{"formula": "sodium copper titanium oxide NaCu₃Ti₄O₁₂", "sg": "Cmmm, #65", "xc": "r2SCAN", "average volume per atom [A^3/atom]": 10.5}
{"formula": "ScGaTeO6", "sg": "P321", "xc": "r2SCAN+rVV10", "mass density [g/cc]": 5.67, "E_hull (compound itself excluded from the hull) [meV/atom]": 2, "cohesive energy Ec [eV per atom]": 5.24}